Q: What does DFT-PBEsol give for triclinic La3Co3Ni3As5P (P1, triclinic) (middle dopant–dopant configuration)?
A: The density of states within about 0.4 eV of the Fermi energy is 0.609 states/eV per atom.

Q: What does DFT-PBEsol give for tetragonal BaPt4Si4(100) surface (I4/m, tetragonal) (12.7 Å thick)?
A: The workfunction is 4.27 eV.

Task: estimate the DFT-r2SCAN result for NaNbRhIn (F-43m).
Answer: VRH shear modulus G 54.43 GPa, Young's modulus E in the Hill approximation 143.4 GPa, c11 182.9 GPa, c12 104.9 GPa, c44 68.05 GPa and Poisson's ratio (Voigt–Reuss–Hill average) 0.317

Task: estimate the PET-OMat-S (machine-learned potential) result for a neutral Cu vacancy in CuGaCl2I2 (P1) (36-atom cell, from the pure elements).
Answer: defect formation energy 0.11 eV

Task: estimate the DFT-PBEsol result for Mn substituting for Fe in calcite-type FeBO3 (R-3c) (1 in 8).
Answer: total magnetic moment per cell 1.005 μ_B and maximum site-projected spin moment 3.821 μ_B

Q: What does HSE03+SOC give for monoclinic V5Al3 (C2/m, monoclinic)?
A: The density of states within about 0.4 eV of the Fermi energy is 0.589 states/eV per atom.

Q: What does DFT-HSE06 give for cubic CrGa4 (Im-3m, cubic)?
A: The density of states within about 0.4 eV of the Fermi energy is 0.128 states/eV per atom.

Task: estimate the WC result for a thin film exposing the (110) face of Sc2PtSn (≈9-Å-thick layer with the outermost Sc substituted by Hf, indices in the ordered crystal's lattice basis).
Answer: density of states within about 0.2 eV of the Fermi energy 0.985 states/eV per atom